At the r²SCAN level, ordered Si$_{0.5}$Sn$_{0.5}$ in I$\bar{4}$m2 (at a pressure of 4 GPa) shows an average DOS within approximately ±0.2 eV of the Fermi level of 0.365 states/eV per atom and a ⟨v$_F$⟩ of 13.08 10⁵ m/s. At the PBE level, ruthenium (Ru) (at a pressure of 8 GPa) shows an average DOS within approximately ±0.2 eV of the Fermi level of 0.773 states/eV per atom. According to LDA, TaSi$_3$Ge$_4$ in P$\bar{4}$3m has an average DOS within approximately ±0.2 eV of the Fermi level of 0.451 states/eV per atom. At the PBE level, CoNi$_3$GeSi$_3$ in Pm (biaxially strained by -1% in the (001) plane) (remark: doubtful: the average over energy may be far from the value at the Fermi level itself, and can even change the other way) shows an average DOS within approximately ±0.2 eV of the Fermi level of 0.285 states/eV per atom. According to PBEsol, a nanosheet of SnZrS$_2$Te$_2$ (biaxially strained in plane by +0.75%) has an average DOS within approximately ±0.2 eV of the Fermi level of 0.291 states/eV per atom. According to PBE, C54 TiSi2 in Fddd (+3% uniaxial strain along [001], other dimensions held) has an average DOS within approximately ±0.2 eV of the Fermi level of 0.398 states/eV per atom and a σ (uniaxial, tension positive) of 10.67 GPa. At the r²SCAN level, SrTiPt$_2$Ga$_2$ in Imm2 (at a pressure of 2 GPa) shows an average DOS within approximately ±0.2 eV of the Fermi level of 0.673 states/eV per atom. At the PBE level, tantalum (Ta) in Im$\bar{3}$m shows an average DOS within approximately ±0.2 eV of the Fermi level of 1.304 states/eV per atom and a ⟨v$_F$⟩ of 6.115 10⁵ m/s.